[HSE06 on r²SCAN geometries] low-density amorphous InGaZnO4 (5.24 g/cm³), H atom (of a hydroxyl; nearest O at 0.969 and 2.25 Å; its O has Ga at 1.88 Å (which has 4 O), In at 2.18 Å (6 O)) at interstitial H (charge +1; as a hydroxyl; nearest metals Ga at 2.4 Å, In at 2.6 Å, Zn at 2.7 Å, Ga at 2.9 Å and Zn at 3.4 Å) (remark: such values missed their lab check, which had only other elements; a learned potential made the glass): ²H QCC (C_Q) = 0.289 MHz, EFG asymmetry parameter η = 0.06
[LAK on r²SCAN geometries] amorphous In-Ga-Zn oxide (In:Ga:Zn = 3:1:1), H atom (neighbours In at 1.84 Å (which has 5 O); nearest O at 2.74 and 2.79 Å; H at 2.05 Å) at an O vacancy holding two H (charge +2; as one H on metal and a hydroxyl; the missing O was bonded to 4 In; nearest metals In at 2.1 Å, In at 2.5 Å, In at 2.6 Å, In at 3.1 Å and In at 3.7 Å) (remark: such values missed their lab check, which had only other elements; a learned potential made the glass): ²H QCC (C_Q) = 0.039 MHz, EFG asymmetry parameter η = 0.20
[LAK on r²SCAN geometries] a-InGaO (In:Ga = 1:2), H atom (of a hydroxyl; nearest O at 0.994 and 1.62 Å; its O has Ga at 1.91 Å (which has 4 O), Ga at 2.27 Å (6 O), In at 2.59 Å (6 O)) at an O vacancy holding two H (charge +2; as one H on metal and a hydroxyl; the missing O was bonded to 2 In and 1 Ga; nearest metals Ga at 1.9 Å, In at 2.3 Å, In at 2.4 Å, In at 3.4 Å and Ga at 3.5 Å) (remark: such values missed their lab check, which had only other elements; a learned potential made the glass; includes a lasting rearrangement of the glass): ²H QCC (C_Q) = 0.204 MHz, EFG asymmetry parameter η = 0.10
[HSE06 on r²SCAN geometries] a-InZnO (In:Zn = 1:1), H atom (neighbours Zn at 1.65 Å (which has 3 O), In at 1.82 Å (4 O); nearest O at 2.72 and 2.91 Å) at an O vacancy holding one H (charge +1; as H on metal; the missing O was bonded to 1 In and 2 Zn; nearest metals Zn at 1.8 Å, In at 2.1 Å, Zn at 2.4 Å, Zn at 3.4 Å and Zn at 3.5 Å) (remark: such values missed their lab check, which had only other elements; a learned potential made the glass; the structure isn't a minimum in HSE06): ²H QCC (C_Q) = 0.063 MHz, EFG asymmetry parameter η = 0.54
[LAK on r²SCAN geometries] amorphous multicomponent oxide with In, Ga and Zn cations in a mole ratio of 4:2:3, H atom (neighbours Ga at 1.52 Å (which has 3 O); nearest O at 2.15 and 2.50 Å) at an O vacancy with one H 2.2 Å away (charge -1; as H on metal; the missing O was bonded to 2 In and 2 Ga; the metals nearest to the vacant site are In at 1.5 Å, Zn at 1.7 Å, In at 2.3 Å, Ga at 2.8 Å and Ga at 3.7 Å) (remark: such values missed their lab check, which had only other elements; a learned potential made the glass; metals trap two of the electrons, and in HSE06 such forms are almost never as stable as charge +1): ²H QCC (C_Q) = 0.090 MHz, EFG asymmetry parameter η = 0.01
[LAK on r²SCAN geometries] amorphous In2O3 (a-In2O3), H atom (of a hydroxyl; nearest O at 0.981 and 1.74 Å; its O has In at 2.10 Å (which has 5 O), In at 2.27 Å (6 O)) at interstitial H (charge +1; as a hydroxyl; nearest metals In at 2.6 Å, In at 2.6 Å, In at 2.6 Å, In at 2.7 Å and In at 2.8 Å) (remark: such values missed their lab check, which had only other elements; a learned potential made the glass): ²H QCC (C_Q) = 0.235 MHz, EFG asymmetry parameter η = 0.06
[LAK on r²SCAN geometries] amorphous Ga-Zn oxide (Ga:Zn = 1:1), H atom (neighbours Zn at 1.60 Å (which has 3 O), Zn at 1.82 Å (4 O); nearest O at 2.43 and 2.67 Å) at interstitial H (charge -1; as H on metal; nearest metals Zn at 1.6 Å, Zn at 1.8 Å, Ga at 2.9 Å, Zn at 3.2 Å and Zn at 3.3 Å) (remark: such values missed their lab check, which had only other elements; a learned potential made the glass; usually not the lowest form at this charge): ²H QCC (C_Q) = 0.050 MHz, EFG asymmetry parameter η = 0.69
[HSE06 on r²SCAN geometries] amorphous multicomponent oxide with In, Ga and Zn cations in a mole ratio of 3:1:2, H atom (neighbours Zn at 1.85 Å (which has 3 O), Zn at 1.88 Å (3 O), In at 2.04 Å (5 O); nearest O at 2.93 and 2.98 Å) at an O vacancy holding one H (charge +1; as H on metal; the missing O was bonded to 1 In and 2 Zn; nearest metals Zn at 1.9 Å, Zn at 2.0 Å, In at 2.1 Å, In at 3.3 Å and Ga at 3.4 Å) (remark: such values missed their lab check, which had only other elements; a learned potential made the glass): ²H QCC (C_Q) = -0.032 MHz, EFG asymmetry parameter η = 0.47
[r2SCAN meta-GGA] amorphous Ga2O3 (a-Ga2O3), H atom (neighbours Ga at 1.69 Å (which has 3 O), Ga at 1.79 Å (3 O); nearest O at 2.66 and 2.82 Å) at an O vacancy holding one H (charge +1; as H on metal; the missing O was bonded to 3 Ga; nearest metals Ga at 1.7 Å, Ga at 1.9 Å, Ga at 2.8 Å, Ga at 2.9 Å and Ga at 3.2 Å) (remark: such values missed their lab check, which had only other elements; a learned potential made the glass): ²H QCC (C_Q) = 0.065 MHz, EFG asymmetry parameter η = 0.37
[r2SCAN meta-GGA] amorphous multicomponent oxide with In, Ga and Zn cations in a mole ratio of 2:1:3, H atom (neighbours In at 1.96 Å (which has 5 O), In at 1.96 Å (5 O); nearest O at 2.60 and 2.63 Å) at an O vacancy holding two H (charge 0; as two H on metals; the missing O was bonded to 3 In and 1 Zn; nearest metals In at 2.0 Å, In at 2.1 Å, Zn at 2.5 Å, In at 2.6 Å and Zn at 3.2 Å) (remark: such values missed their lab check, which had only other elements; a learned potential made the glass): ²H QCC (C_Q) = 0.056 MHz, EFG asymmetry parameter η = 0.04
[LAK on r²SCAN geometries] a-InGaO (In:Ga = 1:1), H atom (neighbours In at 1.75 Å (which has 4 O), In at 1.93 Å (5 O); nearest O at 2.33 and 2.71 Å) at an O vacancy with one H 3.4 Å away (charge -1; as H on metal; the missing O was bonded to 3 In and 1 Ga; the metals nearest to the vacant site are In at 1.5 Å, In at 2.0 Å, Ga at 2.2 Å, In at 3.3 Å and Ga at 3.6 Å) (remark: such values missed their lab check, which had only other elements; a learned potential made the glass; metals trap two of the electrons, and in HSE06 such forms are almost never as stable as charge +1): ²H QCC (C_Q) = 0.088 MHz, EFG asymmetry parameter η = 0.08
[r2SCAN meta-GGA] amorphous multicomponent oxide with In, Ga and Zn cations in a mole ratio of 1:4:1, H atom (neighbours Ga at 1.58 Å (which has 3 O), Ga at 2.11 Å (4 O); nearest O at 2.52 and 2.59 Å) at an O vacancy holding one H (charge +1; as H on metal; the missing O was bonded to 2 Ga and 1 Zn; nearest metals Ga at 1.7 Å, Ga at 2.2 Å, Zn at 2.7 Å, Ga at 2.9 Å and Ga at 3.5 Å) (remark: such values missed their lab check, which had only other elements; a learned potential made the glass): ²H QCC (C_Q) = 0.080 MHz, EFG asymmetry parameter η = 0.09